Q: What does mBJ give for SnCs2GeI6 (space group Fm-3m)?
A: The calculated offset of the smallest direct gap above Eg from the modified Becke–Johnson (mBJ) potential is 0.00 eV.

Q: What does mBJ give for CdPo (space group F-43m)?
A: The calculated offset of the smallest direct gap above Eg from the modified Becke–Johnson (mBJ) potential is 0.00 eV.

Task: estimate the mBJ result for InCsBr3 (space group I4/m).
Answer: calculated offset of the smallest direct gap above Eg from the modified Becke–Johnson (mBJ) potential 0.51 eV

Task: estimate the mBJ result for Mg3Na2C6Cl8 (space group P-3m1).
Answer: calculated offset of the smallest direct gap above Eg from the modified Becke–Johnson (mBJ) potential 0.00 eV

Task: estimate the mBJ result for V3Cr2Se6 (space group R3).
Answer: calculated offset of the smallest direct gap above Eg from the modified Becke–Johnson (mBJ) potential 0.01 eV

Q: What does mBJ give for MgTlCl3 (space group Pnma)?
A: The calculated offset of the smallest direct gap above Eg from the modified Becke–Johnson (mBJ) potential is 0.25 eV.

Task: estimate the mBJ result for RhAs2 (space group P21/c).
Answer: calculated offset of the smallest direct gap above Eg from the modified Becke–Johnson (mBJ) potential 0.04 eV

Q: What does mBJ give for Sc2CuKSe4 (space group R3m)?
A: The calculated offset of the smallest direct gap above Eg from the modified Becke–Johnson (mBJ) potential is 0.29 eV.

Q: What does mBJ give for ordered Cs0.75Na0.25Pb (space group Cmcm)?
A: The calculated offset of the smallest direct gap above Eg from the modified Becke–Johnson (mBJ) potential is 0.24 eV.

Task: estimate the mBJ result for CdYCsSe3 (space group Cmcm).
Answer: calculated offset of the smallest direct gap above Eg from the modified Becke–Johnson (mBJ) potential 0.07 eV

Q: What does mBJ give for beta-NaFeO2-type SnMgN2?
A: The calculated offset of the smallest direct gap above Eg from the modified Becke–Johnson (mBJ) potential is 0.00 eV.

Q: What does mBJ give for AlLiS2 (space group P212121)?
A: The calculated offset of the smallest direct gap above Eg from the modified Becke–Johnson (mBJ) potential is 0.25 eV.